DFT results

We ran r2SCAN on Pd2 Sn4 Sr3 (space group C2/m, no. 12) and found that its C44 is 32.0 GPa, its C55 is 29.6 GPa, its C66 is 32.8 GPa, its C15 is -12.5 GPa, its C25 is -7.7 GPa and its C35 is -12.8 GPa.
When Ba2 O4 Si1 (space group P21/m, no. 11) is calculated with r2SCAN, the C46 is -4.0 GPa.
When Sr2 Zn3 (space group Cmcm, no. 63) is calculated with r2SCAN, the C44 is 12.4 GPa, the C55 is 17.4 GPa and the C66 is 16.7 GPa.
We ran r2SCAN+U on Ni1 O10 Se2 V2 (space group P-1, no. 2) and found that its C45 is -1.4 GPa, its C46 is 6.9 GPa and its C56 is 0.2 GPa.